Formula; Space group; Method; Remark; Formation enthalpy [eV/atom]
ordered ZrPtSi0.25Ge0.75; Pm; BEEF-vdW; doubtful: it includes the strain energy of another functional's geometry; -0.99